First-principles data

Formula, Symmetry, System, Functional, Remark, Result
ordered Cd0.5Zn0.5O, P3m1, -, PBE, -, formation energy -1.18 eV per atom
HfMoN2, P4/mmm, -, r2SCAN, -, density of states within about 0.2 eV of the Fermi level 0.619 states/eV per atom; mean Fermi velocity 4.941 10⁵ m/s
Al8O8TeSe3, C2/m, at 7.5 GPa, PBE, doubtful, density of states within about 0.4 eV of the Fermi level 0.043 states/eV per atom
TiTa, R-3m, -, PBEsol, -, volume 17.4 Å³ per atom
cubic SrVO3, Pm-3m, -, PW91, -, magnetic moment 0.06 μB per atom
Ti3Fe3Sn2, P-6m2, -, MACE-MPA-0 (machine-learned potential), -, bulk modulus 91 GPa
NiCoB2, P21/m, -1% uniaxial strain along [100], PBEsol, -, theoretical band gap 0.00 eV
Nb2W3C2N3, P-6m2, -, r2SCAN, -, lattice constant a 2.932 Å; lattice constant c 14.31 Å; density 12.52 g/cm³; mean distance to the nearest neighbour 2.183 Å; shortest distance from N to its first shell of neighbours 2.179 Å; longest distance from N to its first shell of neighbours 2.241 Å
SnGe2SiO8, C2/m, +3% biaxial strain in the (001) plane, LDA, doubtful, hole mass (harmonic mean over directions) 1.490 m_e; energy relative to the unstrained cell 20.80 meV/atom
rock-salt ZrC, Fm-3m, +4.5% uniaxial strain along [001], r2SCAN, -, density of states within about 0.2 eV of the Fermi level 0.136 states/eV per atom
nickel monosilicide, Pmmn, -, r2SCAN, -, density of states within about 0.2 eV of the Fermi level 0.257 states/eV per atom; mean Fermi velocity 6.107 10⁵ m/s
MgGeSn2O6, R3, -, HSE06, -, theoretical band gap 3.00 eV